tetragonal Ru₂HfY (P4/mmm, No. 123) by DFT-PBEsol -> average DOS within approximately ±0.4 eV of the Fermi level 0.492 states/eV per atom, ω_max(Γ) of the simulation cell 217.7 cm⁻¹
trigonal Nb₂Ta₂CN (P-3m1, No. 164) by r2SCAN+SOC -> average DOS within approximately ±0.2 eV of the Fermi level 0.365 states/eV per atom
hexagonal PbAt₂ (P6₃mc, No. 186) by DFT (LDA) -> bulk modulus K 17 GPa
tetragonal Hg₂MgTe₃ (I-4m2, No. 119), with the lattice vectors of CdHg₂Te₃ by r2SCAN+D3(BJ) -> calculated energy band gap 0.50 eV
ZrTiTe4 (P2/m), -3% uniaxial strain along [001], other dimensions held by optB88-vdW (remark: doubtful) -> average DOS within approximately ±0.2 eV of the Fermi level 0.381 states/eV per atom
cubic AlGaCu (F-43m, No. 216) by DFT-r2SCAN -> lowest q = 0 optical phonon frequency ν_opt (minus sign if imaginary) 191.0 cm⁻¹, λe-ph 0.328, electron mean free path at 300 K 20.21 nm
HfZrGe2O8 (I-4m2) by DFT-r2SCAN -> static relative permittivity 14.1
Sc6O (P-31m), -4.5% uniaxial strain along [0001], other dimensions held by r2SCAN-L -> calculated energy band gap 0.00 eV